Calculated properties

Formula; Symmetry; Case; Method; Remark; Result
double perovskite Ca2NaIO6; -; temperature: 300 K; r2SCAN; -; "lattice thermal conductivity (a) 2.7 W/(m K); lattice thermal conductivity (b) 2.8 W/(m K); lattice thermal conductivity (c) 2.4 W/(m K)"
CuCaP2O7; P21/c; temperature: 600 K; r2SCAN; -; "lattice thermal conductivity (a) 1.4 W/(m K); lattice thermal conductivity (b) 2.1 W/(m K); lattice thermal conductivity (c) 1.8 W/(m K)"
BaNi3FeO8; C2/m; at 600 K; r²SCAN+U; -; "lattice thermal conductivity 6.4 W/(m K); isotopically pure lattice thermal conductivity 6.4 W/(m K); lattice thermal conductivity in 100 nm grains 5.3 W/(m K); lattice thermal diffusivity 2.3 mm²/s; isochoric heat capacity 2.74 MJ/(m³ K); heat capacity weighted anharmonic linewidth percent of frequency 2.1"
AlCuTeSe; I212121; temperature: 600 K; r2SCAN; -; "lattice thermal conductivity (a) 2.2 W/(m K); lattice thermal conductivity (b) 2.2 W/(m K); lattice thermal conductivity (c) 2.3 W/(m K)"
InGa2AlO6; C2/c; at 300 K; r2SCAN; -; "lattice thermal conductivity 13 W/(m K); isotopically pure lattice thermal conductivity 13 W/(m K); lattice thermal conductivity in 100 nm grains 6.4 W/(m K); lattice thermal diffusivity 4.8 mm²/s; isochoric heat capacity 2.73 MJ/(m³ K); heat capacity weighted anharmonic linewidth percent of frequency 1.2"
Dy2Na2B2TeO10; P21/c; temperature: 300 K; r2SCAN; -; "lattice thermal conductivity (a) 2.5 W/(m K); lattice thermal conductivity (b) 3.5 W/(m K); lattice thermal conductivity (c) 3.9 W/(m K)"
ZrPr2S5; Pnma; temperature: 600 K; r2SCAN; -; "lattice thermal conductivity (a) 1.2 W/(m K); lattice thermal conductivity (b) 1.8 W/(m K); lattice thermal conductivity (c) 1.5 W/(m K)"
CuPt-ordered Ga0.5Al0.5As; R3m; temperature: 600 K; r2SCAN; -; "lattice thermal conductivity 19 W/(m K); isotopically pure lattice thermal conductivity 19 W/(m K); lattice thermal conductivity in 100 nm grains 9.9 W/(m K); lattice thermal diffusivity 11 mm²/s; isochoric heat capacity 1.77 MJ/(m³ K); heat capacity weighted anharmonic linewidth percent of frequency 0.82"
Co2Si; Pnma; at 300 K; r2SCAN; "metallic, and in good metals electrons carry most of the heat; the lattice part leaves out scattering by electrons, so may be too high"; "lattice thermal conductivity (a) 6.9 W/(m K); lattice thermal conductivity (b) 11 W/(m K); lattice thermal conductivity (c) 9.4 W/(m K)"
Zn2GeF8; C2/m; temperature: 300 K; r2SCAN; -; "lattice thermal conductivity 3.2 W/(m K); isotopically pure lattice thermal conductivity 3.2 W/(m K); lattice thermal conductivity in 100 nm grains 2.6 W/(m K); lattice thermal diffusivity 1.1 mm²/s; isochoric heat capacity 3.00 MJ/(m³ K); heat capacity weighted anharmonic linewidth percent of frequency 5.3"
TiZrBa2O6; Fm-3m; temperature: 300 K; r2SCAN; -; "lattice thermal conductivity 6.0 W/(m K); isotopically pure lattice thermal conductivity 6.0 W/(m K); lattice thermal conductivity in 100 nm grains 4.9 W/(m K); lattice thermal diffusivity 2.4 mm²/s; isochoric heat capacity 2.49 MJ/(m³ K); heat capacity weighted anharmonic linewidth percent of frequency 3.2"
Lu2BaS4; Pnma; temperature: 300 K; r2SCAN; -; "lattice thermal conductivity (a) 2.9 W/(m K); lattice thermal conductivity (b) 5.4 W/(m K); lattice thermal conductivity (c) 2.8 W/(m K)"
inverse spinel zinc orthostannate; Imma; temperature: 600 K; r2SCAN; -; "lattice thermal conductivity 6.0 W/(m K); isotopically pure lattice thermal conductivity 6.0 W/(m K); lattice thermal conductivity in 100 nm grains 3.9 W/(m K); lattice thermal diffusivity 1.8 mm²/s; isochoric heat capacity 3.35 MJ/(m³ K); heat capacity weighted anharmonic linewidth percent of frequency 4.8"
cubic perovskite barium ruthenate; -; temperature: 300 K; r2SCAN; "metallic, and in good metals electrons carry most of the heat; the lattice part leaves out scattering by electrons, so may be too high"; "lattice thermal conductivity 7.5 W/(m K); isotopically pure lattice thermal conductivity 7.6 W/(m K); lattice thermal conductivity in 100 nm grains 5.5 W/(m K); lattice thermal diffusivity 2.8 mm²/s; isochoric heat capacity 2.70 MJ/(m³ K); heat capacity weighted anharmonic linewidth percent of frequency 2.8"
AlK3Cs6Sb4; P63/mmc; temperature: 300 K; r²SCAN+rVV10; -; "lattice thermal conductivity 0.50 W/(m K); isotopically pure lattice thermal conductivity 0.50 W/(m K); lattice thermal conductivity in 100 nm grains 0.42 W/(m K); lattice thermal diffusivity 0.52 mm²/s; isochoric heat capacity 0.96 MJ/(m³ K); heat capacity weighted anharmonic linewidth percent of frequency 2.9"
tilasite (CaMgAsO4F); -; temperature: 300 K; r2SCAN; -; "lattice thermal conductivity (a) 2.6 W/(m K); lattice thermal conductivity (b) 2.3 W/(m K); lattice thermal conductivity (c) 2.2 W/(m K)"
orthorhombic neodymium chromite; -; temperature: 300 K; r²SCAN+U; -; "lattice thermal conductivity 8.7 W/(m K); isotopically pure lattice thermal conductivity 8.8 W/(m K); lattice thermal conductivity in 100 nm grains 4.5 W/(m K); lattice thermal diffusivity 3.1 mm²/s; isochoric heat capacity 2.77 MJ/(m³ K); heat capacity weighted anharmonic linewidth percent of frequency 1.6"
AlCa3As3; Pnma; temperature: 300 K; r2SCAN; -; "lattice thermal conductivity (a) 1.8 W/(m K); lattice thermal conductivity (b) 3.7 W/(m K); lattice thermal conductivity (c) 1.5 W/(m K)"
GaSr2BaO4F; I4/mcm; temperature: 300 K; r2SCAN; -; "lattice thermal conductivity 2.8 W/(m K); isotopically pure lattice thermal conductivity 2.8 W/(m K); lattice thermal conductivity in 100 nm grains 2.2 W/(m K); lattice thermal diffusivity 1.2 mm²/s; isochoric heat capacity 2.34 MJ/(m³ K); heat capacity weighted anharmonic linewidth percent of frequency 2.5"
PdSrTeO6; P312; temperature: 300 K; r2SCAN; -; "lattice thermal conductivity (a) 12 W/(m K); lattice thermal conductivity (b) 12 W/(m K); lattice thermal conductivity (c) 4.8 W/(m K)"
PtNiS4; P2/m; temperature: 300 K; r²SCAN+rVV10; -; "lattice thermal conductivity 56 W/(m K); isotopically pure lattice thermal conductivity 58 W/(m K); lattice thermal conductivity in 100 nm grains 21 W/(m K); lattice thermal diffusivity 29 mm²/s; isochoric heat capacity 1.95 MJ/(m³ K); heat capacity weighted anharmonic linewidth percent of frequency 0.27"
YAgO2; P63/mmc; at 300 K; r2SCAN; -; "lattice thermal conductivity (a) 15 W/(m K); lattice thermal conductivity (b) 15 W/(m K); lattice thermal conductivity (c) 27 W/(m K)"
Sr3Ge2B6O16; P-1; at 300 K; r2SCAN; -; "lattice thermal conductivity 3.4 W/(m K); isotopically pure lattice thermal conductivity 3.4 W/(m K); lattice thermal conductivity in 100 nm grains 2.6 W/(m K); lattice thermal diffusivity 1.5 mm²/s; isochoric heat capacity 2.29 MJ/(m³ K); heat capacity weighted anharmonic linewidth percent of frequency 1.7"
BaGa2B2O7; Cmcm; at 600 K; r2SCAN; -; "lattice thermal conductivity 2.1 W/(m K); isotopically pure lattice thermal conductivity 2.1 W/(m K); lattice thermal conductivity in 100 nm grains 1.8 W/(m K); lattice thermal diffusivity 0.73 mm²/s; isochoric heat capacity 2.87 MJ/(m³ K); heat capacity weighted anharmonic linewidth percent of frequency 5.9"